1. Zr2Al5Si (P2_1/m, No. 11), (10-1) slab: DFT (r2SCAN) surface energy 1.56 J/m²